Simulation summary

Formula	Symmetry	Case	Theory	Result	lab value
perovskite KZnF3	-	-	r2SCAN	theoretical density 4.05 g/cm3; energy relative to competing phases -22 meV/atom; E_coh 3.83 eV atom⁻¹	density = 4.024 g/cm³ (cubic perovskite, 295 K, X-ray density)
Hf2Nb2C3	No. 12	(201) slab	PBEsol	surface energy γ 2.61 J/m^2	-
Sr2Ru2O7	No. 227	-	r2SCAN	shear modulus G 87 GPa; tensile modulus 222 GPa	-
Ba6Mg7F26	No. 71	(103) slab	r2SCAN	surface energy γ 0.67 J/m^2	-
BaLaAgTe3	Cmcm	-	HSE06	calculated lowest direct bandgap 1.86 eV; calculated band gap in the presence of spin-orbit coupling 1.35 eV	-
Ti2Rh5Sn	Pbam	-	r2SCAN+rVV10	net magnetization 0.00 μ_B/atom	-
Tb2NiAl4Si2	No. 139	(001) slab, no spin	r2SCAN	surface energy γ 1.24 J/m^2	-
KZnP	P63/mmc	(0001) surface	r2SCAN+rVV10	work function φ 1.35 eV	-
K3Nd(PO4)2	No. 11	(100) slab	r2SCAN	surface energy γ 0.42 J/m^2	-
Sr6Cu3N5	No. 105	-	r2SCAN	bulk modulus B_0 67 GPa	-
C6H8N4S	P21/c	(101) surface	r2SCAN+rVV10	surface energy γ 0.19 J/m^2	-
Zn2ScSbO6	No. 146	-	r2SCAN	ΔE_f -2.14 eV atom⁻¹	-
Cs3Ca2Cl7	No. 139	-	r2SCAN+rVV10	net magnetization 0.00 μ_B/atom	-
AlSbO4	No. 65	-	r2SCAN	ΔE_f -2.31 eV atom⁻¹	-
TmRu2Ge2	No. 139	-	r2SCAN	volume per atom 17.3 A^3/atom	-
UZrC2	R-3m	-	r2SCAN	net magnetization 0.00 μ_B/atom	-
monoclinic AgSbS2	No. 15	-	G0W0 with spin-orbit coupling	calculated band gap 2.00 eV	band gap = 1.7 eV (miargyrite)
HfGeO4	I41/amd	face: (2 1 3)	a learned potential, on slabs that it relaxed and DFT didn't	area-weighted surface energy of the Wulff shape (MLIP-relaxed slabs, no DFT relaxation) 1.43 J/m^2; area fraction of the dominant facet family in the Wulff shape (MLIP-relaxed slabs, no DFT relaxation) 52 %; Wulff shape flatness (MLIP-relaxed slabs, no DFT relaxation) 1; elongation of the Wulff polyhedron based on surface slabs relaxed by a machine-learned force field instead of DFT 1.46; ECS sphericity from MLFF-relaxed slabs without DFT relaxation 0.89; Wulff area fraction of {213} from slabs relaxed with a machine-learned potential and not with DFT 0.00 %	-
Mn9Co7	No. 221	-	r2SCAN	volume per atom 11.8 A^3/atom	-
Ir8As23N	Pm	-	r2SCAN	net magnetization 0.00 μ_B/atom	-
CuAlTe2	No. 122	-	the study of doping limits (r2SCAN, against HSE06's band edges)	n-type Fermi-level pinning position below the conduction band edge 1.30 eV; p-type dopability limit above the valence band edge -0.31 eV; lower of the two doping limits, each measured into the gap from its band edge -0.31 eV	-
SmAu2Zn9	No. 141	(110) slab	RPBE	RPBE ΔE_ads(*H) -0.119 eV; *CO adsorption energy ΔE from RPBE -0.59 eV; RPBE-calculated ΔE_ads(H) − ΔE_ads(CO) 0.47 eV	-
Fe8Co2Ga	No. 12	-	r2SCAN	elongation of the equilibrium crystal habit 1.029; equilibrium morphology flatness 1.03; Wulff-averaged surface energy 2.37 J/m^2; E_form (5 nm NP) 0.125 eV atom⁻¹; sphericity of the Wulff shape 0.96	-
Ti2Si	I4/mcm	(101) surface	BEEF-vdW, on RPBE's structures	E_ads(H) from BEEF-vdW -0.99 eV	-
ScRh7	No. 225	-	r2SCAN	shear modulus G 134 GPa; tensile modulus 339 GPa	-
Zr3As	No. 86	(110) slab	the study of adsorption in HSE06 (starting from r2SCAN's structures)	E_ad of H using HSE06 -1.06 eV; E_ad of N using HSE06 -2.27 eV; E_ads(H) − E_ads(N) (HSE06) 1.21 eV	-
Al5Ge	No. 65	He(i) defect	r2SCAN	effective volume of one added helium atom 26.1 Å3; net cell magnetic moment change ΔM for one added He atom 0.00 Bohr magnetons	-
LaCu5Sn	No. 62	(011) slab	r2SCAN	work function φ 3.77 eV	-
Cs6OCl4	R-3c	-	r2SCAN+rVV10	net magnetization 0.00 μ_B/atom	-
half-Heusler NbIrGe	-	-	r2SCAN	minimum site-exchange energy of two unlike atoms 3.82 eV	-
BaPdZn	No. 11	no spin	r2SCAN	calculated band gap 0.00 eV	-
HfMnAs	Pnma	(210) surface	r2SCAN	DFT-r2SCAN adsorption energy of atomic fluorine -2.186 eV	-